Computed values

Within HSE, CuIn2 (Fm-3m) is found to have a V/N of 21.2 Å³ per atom.
TiAu8 (I4/mmm) was studied in r²SCAN, where its V/N equals 17.4 Å³ per atom.